Simulation summary

Crystal; Symmetry; Case; Method; Result
orthorhombic CaCuO2; Cmmm; uniaxial [001] strain of +0.5%; DFT-PBEsol; "DOS within ~0.2 eV of EF 0.271 states/eV per atom; total energy per atom referenced to zero strain 0.162 meV per atom; uniaxial normal stress (compression negative) 0.921 GPa"
CrMnPt6; P4/mmm; -; TPSS; "DOS within ~0.2 eV of EF 1.024 states/eV per atom; near-EF spin polarization 42.24 %; maximum spin magnetic moment on a single atom 3.808 μB"